First-principles data

## monoclinic CClLa (C2/m, no. 12), compare: mixture
BEEF-vdW against the same mixture relaxed again results
E(compound) − E(competing-phase mixture) in BEEF-vdW: 3 meV per atom

## monoclinic sodium trititanate (P2₁/m, no. 11), compare: mixture
BEEF-vdW against the same mixture relaxed again results
E(compound) − E(competing-phase mixture) in BEEF-vdW: -6 meV per atom

## tetragonal Ag₂BeS₄Si (I4̄, no. 82), compare: mixture
BEEF-vdW against the same mixture relaxed again results
E(compound) − E(competing-phase mixture) in BEEF-vdW: 14 meV per atom

## triclinic Li₇O₆Ta (P1, no. 1), compare: mixture
BEEF-vdW against the same mixture relaxed again results
E(compound) − E(competing-phase mixture) in BEEF-vdW: 14 meV per atom

## hexagonal N₆Ta₅ (P6₃/mcm, no. 193), compare: mixture
BEEF-vdW against the same mixture relaxed again results
E(compound) − E(competing-phase mixture) in BEEF-vdW: 11 meV per atom

## orthorhombic HgNiPr (Cmcm, no. 63), compare: mixture
BEEF-vdW against the same mixture relaxed again results
E(compound) − E(competing-phase mixture) in BEEF-vdW: -27 meV per atom